When NaAg5F4 [I4mm] is calculated with HSE, the volume is 19.3 Å³/atom.

We ran r2SCAN+rVV10 on Cs2Sn2S5 [No. 15] and found that its volume is 29.5 Å³/atom.

We ran r²SCAN on CoBe3 [No. 59] and found that its largest atomic moment is 0.82 μB, its magnetisation is 0.28 T, its size of the spin polarisation at Fermi level is 4 % and its lead of parallel spins over the best other order is 14 meV per magnetic atom.

When (NS2F4)(BrF2) [No. 1] is calculated with rev-vdW-DF2, the magnetic moment is 0.00 μB/atom.

When HfRu7B [No. 51] is calculated with r²SCAN, the bulk modulus is 274 GPa.

We ran r²SCAN on ScRu2In [No. 225] and found that its volume is 16.4 Å³/atom.

When FrCsSe2 [No. 119] is calculated with r²SCAN, the magnetic moment is 0.00 μB/atom.

We ran r2SCAN+U+rVV10 on CoGa2O4 [Imma] and found that its magnetic moment is 0.00 μB/atom.

We ran r2SCAN+U on K2CoF4 [I4/mmm] and found that its volume is 18.1 Å³/atom.

When Lu5B3O12 [No. 176] is calculated with PBE0, the computed least direct gap is 4.80 eV, the density is 8.23 g/cm³ and the energy above competing phases is 124 meV/atom.

When ZrMnNi2Sb2 [No. 122] is calculated with r²SCAN, the largest atomic moment is 4.17 μB, the magnetisation is 0.00 T and the lead of parallel spins over the best other order is -22 meV per magnetic atom.

We ran LAK on LiBaP [P-6m2] and found that its computed band gap is 1.29 eV.

When Mg2RhH6 [No. 225] (compare: mixture) is calculated with BEEF-vdW against the same mixture, the energy in BEEF-vdW above the mixture of its competing phases is 89 meV per atom.

When KAgHgTeSe [No. 36] is calculated with r2SCAN+rVV10, the volume is 30.0 Å³/atom.

We ran r2SCAN+U on double perovskite Ba2CdWO6 and found that its formation energy is -2.64 eV/atom.

Experiment gives Li3N (P6/mmm) a formation enthalpy of -165 kJ/mol (298 K). We ran r²SCAN on Li3N [No. 221] and found that its formation energy is -0.44 eV/atom.

Experiment gives Rb3Mn2Cl7 (I4/mmm) an ordered moment of 4.2 μB (Sr3Ti2O7 type, for Mn, along c, grown from the melt, neutron diffraction). When Rb3Mn2Cl7 [No. 139] is calculated with GGA-PBE, the largest atomic moment is 4.27 μB, the magnetisation is 0.00 T and the lead of parallel spins over the best other order is -83 meV per magnetic atom.

We ran HSE06+D3 on AgBiSeBr2 [No. 36] and found that its formation energy is -0.53 eV/atom.

Experiment gives CaZrSi2O7 (C2) a density of 3.624 g/cm³ (gittinsite, calculated from cell, X-ray). We ran GGA-PBE on gittinsite (CaZrSi2O7) and found that its density is 3.55 g/cm³, its energy above competing phases is 0 meV/atom and its cohesive energy is 6.62 eV/atom.

Experiment gives LiAlSi2O6 (alpha spodumene, C2/c) a density of 3.1 g/cm³. When LiAlSi2O6 [No. 82] is calculated with r²SCAN, the density is 2.54 g/cm³, the energy above competing phases is 49 meV/atom and the cohesive energy is 6.14 eV/atom.

We ran r²SCAN on Hf4Ta2O13 [No. 46] and found that its formation energy is -3.50 eV/atom.

When Mn2TlSbTe [I4mm] is calculated with HSE, the volume is 30.5 Å³/atom.

When PCl3 [P21] is calculated with r2SCAN+D4, the lattice energy is 42.5 kJ/mol.

We ran r²SCAN on Pt3Cd [No. 65] and found that its magnetic moment is 0.00 μB/atom.